crystal  case  functional  remark  effective two-electron correlation energy (U_eff) [eV]
single N-for-O substitution in amorphous-phase InGaZnO4  at an O site with original bond lengths of 1.85 and 1.86 Å (Ga–O) and 2.11 Å (Zn–O)  DFT-r2SCAN  a learned potential made the glass; not checked against measurements, and a related check on crystals missed; a single hole may be bound too weakly; one site in one model; includes a lasting rearrangement of the glass  0.21